DFT results

Mg4BeSSe4 in R3m
functional: r²SCAN+SOC
calculated direct band gap: 3.157 eV

Zr3CdN in Pmmm
functional: PBEsol
bulk modulus B: 121 GPa

NiFe2Mn2 in I4mm
functional: r2SCAN
cell volume per atom: 13 A^3/atom

TaMoAs2 in Imm2, +1% biaxial strain in the (100) plane
functional: rSCAN
near-Fermi-level density of states (DOS, window half-width ≈ 0.2 eV): 0.348 states/eV per atom
Fermi velocity averaged over the Fermi surface: 4.754 10⁵ m/s
strain energy: 3.175 meV/atom
average in-plane stress (tensile positive): 3.103 GPa